Calculated properties

1. gas-phase reaction Al(CH3)3 + cyclo[OSiH2OSiH2OSiH2] → Al(OSiH2OSiH2OSiH2CH3)(CH3)2, second reactant: a molecular model of a siloxane ring of three Si; surface modeled: silica: transition-state theory with Eckart tunneling on PBE0-D3(BJ)//ωB97X-D3(BJ) (remark: not checked against measurements) log10 of the bimolecular rate constant in cm³/(molecule·s) at 100 °C (high-pressure limit) -17.8, log10 of the bimolecular rate constant in cm³/(molecule·s) at 200 °C (high-pressure limit) -17.1, log10 of the bimolecular rate constant in cm³/(molecule·s) at 300 °C (high-pressure limit) -16.7, log10 of the bimolecular rate constant in cm³/(molecule·s) at 400 °C (high-pressure limit) -16.3
2. h-AlN (layers fixed flat) with 8.33% B on the cation sublattice in fully substituted c-axis columns, supercell of Al44B4N48, σ_ij = 0 for all components: DFT (r2SCAN) (remark: not checked against measurements) a-axis lattice constant 3.220 Å, cell length c 4.206 Å